Q: What does DD-PBE0 on HSE06 geometries give for the (Mg_Ti–V_O) defect complex in rutile (TiO2) (charge +1, spin 1/2, about C1 symmetry, nucleus: Ti with 6 O at 1.86 to 2.04 Å, 4.51 Å from the atom with the most spin) (remark: this charge is never the stable one)?
A: The A_iso(⁴⁷Ti) is -0.32 MHz, the ⁴⁷Ti anisotropic hyperfine coupling b (A∥ = a + 2b) is -0.12 MHz, the ⁴⁷Ti quadrupolar coupling constant is -21.8 MHz and the N↑ − N↓ in the atom's Voronoi cell is 0.001 electrons.

Q: What does DD-PBE0 on HSE06 geometries give for Au on Ti's site in tetragonal SrTiO3 (I4/mcm) (charge 0, spin 1/2, about C1 symmetry, nucleus: Ti with 6 O at 1.83 to 2.02 Å, 3.95 Å from the atom with the most spin) (remark: hardly checked against measurements for such a metal; this charge is never the stable one; some of the distortion may be the host's own)?
A: The A_iso(⁴⁷Ti) is -12.4 MHz and the ⁴⁷Ti anisotropic hyperfine coupling b (A∥ = a + 2b) is -2.30 MHz.